Simulation summary

La5Al3Ti3O18 in P-1 was studied in HSE, where its formation enthalpy equals -3.42 eV/atom.
Within r²SCAN, La2O2(O2) in C2/m is found to have a formation enthalpy of -3.15 eV/atom.
Within r²SCAN, V5Ni2Rh in P-4m2 is found to have a formation enthalpy of -0.26 eV/atom.
Ba2As in R-3m was studied in r²SCAN+rVV10, where its formation enthalpy equals -1.08 eV/atom.
AgZnBeAlTe4 in P222 was studied in r²SCAN+rVV10, where its formation enthalpy equals -0.41 eV/atom.
Within r²SCAN, Mn5As4 in P-43m is found to have a formation enthalpy of -0.32 eV/atom.
RbNaSr2Ru6As6 in P4mm was studied in r²SCAN+rVV10, where its formation enthalpy equals -0.63 eV/atom.
LaMn7Pt24 in Pm-3m was studied in r²SCAN, where its formation enthalpy equals -0.52 eV/atom.